Simulation summary

At the r2SCAN+rVV10 shifted to the HSE06 gap level, C8H11N3O4 [P21] shows an index of refraction at 25° to the a-axis for a wavelength of 589 nm of 1.72, a refractive index n_b at 589 nm of 1.81 and a RI at 589 nm (12° from the c axis) of 1.89.

According to r2SCAN shifted to the HSE06 gap, Tl2U3HfO12 [R-3m, no. 166] has a refractive index perpendicular to the c axis at 589 nm of 2.09 and a refractive index n in the crystallographic c direction at λ = 589 nm of 2.10.

At the r2SCAN shifted to the HSE06 gap level, Ba2Ti6O11N2 [Cm, no. 8] shows an index of refraction at 26° to the a-axis for a wavelength of 589 nm of 2.33, a RI at 589 nm (34° from the c axis) of 2.44 and a refractive index n_b at 589 nm of 2.60.

According to r2SCAN shifted to the HSE06 gap + SOC, Ba4BiScTi4O15 [Cmmm, no. 65] has a refractive index along the a axis at 589 nm of 2.48, a refractive index n_b at 589 nm of 2.50 and a refractive index n in the crystallographic c direction at λ = 589 nm of 2.49.